Simulation summary

compound; space group; system; functional; remark; result
YBaSi4N7; P63mc; at 300 K; DFT-r2SCAN; -; "a-axis lattice thermal conductivity 10 W/m-K; lattice thermal conductivity along [010] 10 W/m-K; κ_L along c 12 W/m-K"
In3AlO6; R-3; at 300 K; DFT-r2SCAN; -; "κ_L 13 W/m-K; lattice thermal conductivity κ_pure of isotopically pure material 13 W/m-K; κ_L at 100 nm grain size 6.0 W/m-K; lattice heat diffusivity 4.8 mm²/s; volumetric heat capacity at constant volume 2.67 MJ/(m³ K); C_v-weighted anharmonic phonon linewidth as % of frequency 1.7"
In2MgTe4; I-4; at 600 K; r2SCAN+rVV10; -; "a-axis lattice thermal conductivity 1.2 W/m-K; lattice thermal conductivity along [010] 1.2 W/m-K; κ_L along c 1.5 W/m-K"
AgZn2MnSe4; I-42m; at 300 K; DFT-r2SCAN; "metallic, and in good metals electrons carry most of the heat; the lattice part leaves out scattering by electrons, so may be too high"; "κ_L 2.9 W/m-K; lattice thermal conductivity κ_pure of isotopically pure material 2.9 W/m-K; κ_L at 100 nm grain size 1.6 W/m-K; lattice heat diffusivity 1.7 mm²/s; volumetric heat capacity at constant volume 1.66 MJ/(m³ K); C_v-weighted anharmonic phonon linewidth as % of frequency 2.4"
delafossite CuYO2; R-3m; at 600 K; DFT-r2SCAN; -; "κ_L 8.6 W/m-K; lattice thermal conductivity κ_pure of isotopically pure material 8.7 W/m-K; κ_L at 100 nm grain size 5.5 W/m-K; lattice heat diffusivity 3.4 mm²/s; volumetric heat capacity at constant volume 2.55 MJ/(m³ K); C_v-weighted anharmonic phonon linewidth as % of frequency 4.2"
CaMn2P2; P-3m1; at 300 K; DFT-r2SCAN; -; "a-axis lattice thermal conductivity 11 W/m-K; lattice thermal conductivity along [010] 11 W/m-K; κ_L along c 9.4 W/m-K"
GaEu3O6; Cmc21; at 600 K; DFT-r2SCAN; -; "a-axis lattice thermal conductivity 2.6 W/m-K; lattice thermal conductivity along [010] 2.3 W/m-K; κ_L along c 3.5 W/m-K"
CaIr(BO3)2; R-3; at 600 K; DFT-r2SCAN; -; "a-axis lattice thermal conductivity 7.1 W/m-K; lattice thermal conductivity along [010] 7.1 W/m-K; κ_L along c 3.0 W/m-K"
Cu2SrO3; Cmmm; at 600 K; DFT-r2SCAN; -; "a-axis lattice thermal conductivity 5.7 W/m-K; lattice thermal conductivity along [010] 4.2 W/m-K; κ_L along c 2.0 W/m-K"
La4Co3MnO12; P-1; at 300 K; r2SCAN+U; -; "κ_L 3.9 W/m-K; lattice thermal conductivity κ_pure of isotopically pure material 3.9 W/m-K; κ_L at 100 nm grain size 3.0 W/m-K; lattice heat diffusivity 1.3 mm²/s; volumetric heat capacity at constant volume 2.88 MJ/(m³ K); C_v-weighted anharmonic phonon linewidth as % of frequency 2.7"
Sn2BeMgP4; I-4; at 600 K; DFT-r2SCAN; -; "a-axis lattice thermal conductivity 9.3 W/m-K; lattice thermal conductivity along [010] 9.3 W/m-K; κ_L along c 8.9 W/m-K"
V9S8; P1; at 600 K; DFT-r2SCAN; -; "κ_L 4.0 W/m-K; lattice thermal conductivity κ_pure of isotopically pure material 4.0 W/m-K; κ_L at 100 nm grain size 2.9 W/m-K; lattice heat diffusivity 1.6 mm²/s; volumetric heat capacity at constant volume 2.43 MJ/(m³ K); C_v-weighted anharmonic phonon linewidth as % of frequency 1.5"
ZnMg4O5; C2/m; at 300 K; DFT-r2SCAN; -; "κ_L 16 W/m-K; lattice thermal conductivity κ_pure of isotopically pure material 17 W/m-K; κ_L at 100 nm grain size 9.4 W/m-K; lattice heat diffusivity 4.8 mm²/s; volumetric heat capacity at constant volume 3.36 MJ/(m³ K); C_v-weighted anharmonic phonon linewidth as % of frequency 1.4"
SrAl2As2O7; R32; at 300 K; DFT-r2SCAN; -; "a-axis lattice thermal conductivity 4.9 W/m-K; lattice thermal conductivity along [010] 4.9 W/m-K; κ_L along c 3.5 W/m-K"
RbGdW2O8; C2/c; at 300 K; DFT-r2SCAN; -; "κ_L 2.9 W/m-K; lattice thermal conductivity κ_pure of isotopically pure material 2.9 W/m-K; κ_L at 100 nm grain size 2.3 W/m-K; lattice heat diffusivity 1.2 mm²/s; volumetric heat capacity at constant volume 2.32 MJ/(m³ K); C_v-weighted anharmonic phonon linewidth as % of frequency 1.7"
KZnP; P63/mmc; at 600 K; DFT-r2SCAN; -; "a-axis lattice thermal conductivity 3.5 W/m-K; lattice thermal conductivity along [010] 3.5 W/m-K; κ_L along c 1.2 W/m-K"
AgMgZnF6; C2/c; at 300 K; DFT-r2SCAN; -; "κ_L 3.2 W/m-K; lattice thermal conductivity κ_pure of isotopically pure material 3.2 W/m-K; κ_L at 100 nm grain size 2.6 W/m-K; lattice heat diffusivity 1.1 mm²/s; volumetric heat capacity at constant volume 2.85 MJ/(m³ K); C_v-weighted anharmonic phonon linewidth as % of frequency 3.0"
AcYO2Se; P4mm; at 300 K; DFT-r2SCAN; -; "a-axis lattice thermal conductivity 16 W/m-K; lattice thermal conductivity along [010] 16 W/m-K; κ_L along c 7.8 W/m-K"
MoTbO4F; P21/c; at 600 K; DFT-r2SCAN; -; "a-axis lattice thermal conductivity 1.5 W/m-K; lattice thermal conductivity along [010] 1.3 W/m-K; κ_L along c 1.6 W/m-K"
Au2BaSiSe4; I222; at 600 K; r2SCAN+rVV10; -; "κ_L 0.55 W/m-K; lattice thermal conductivity κ_pure of isotopically pure material 0.55 W/m-K; κ_L at 100 nm grain size 0.49 W/m-K; lattice heat diffusivity 0.36 mm²/s; volumetric heat capacity at constant volume 1.51 MJ/(m³ K); C_v-weighted anharmonic phonon linewidth as % of frequency 7.8"
IrCrYO6; P-31c; at 300 K; r2SCAN+U; -; "a-axis lattice thermal conductivity 8.4 W/m-K; lattice thermal conductivity along [010] 8.4 W/m-K; κ_L along c 6.6 W/m-K"
BiYCaSe4; P2/m; at 300 K; r2SCAN+rVV10; -; "a-axis lattice thermal conductivity 3.2 W/m-K; lattice thermal conductivity along [010] 4.4 W/m-K; κ_L along c 2.6 W/m-K"
Al5CoSc; P4/mmm; at 600 K; DFT-r2SCAN; "metallic, and in good metals electrons carry most of the heat; by r2SCAN, their part is 68 W/(m K) at 300 K; the lattice part leaves out scattering by electrons, so may be too high"; "κ_L 6.1 W/m-K; lattice thermal conductivity κ_pure of isotopically pure material 6.1 W/m-K; κ_L at 100 nm grain size 4.7 W/m-K; lattice heat diffusivity 2.4 mm²/s; volumetric heat capacity at constant volume 2.51 MJ/(m³ K); C_v-weighted anharmonic phonon linewidth as % of frequency 1.7"
rhombohedral AlLaO3; -; at 600 K; DFT-r2SCAN; -; "a-axis lattice thermal conductivity 5.1 W/m-K; lattice thermal conductivity along [010] 5.1 W/m-K; κ_L along c 6.0 W/m-K"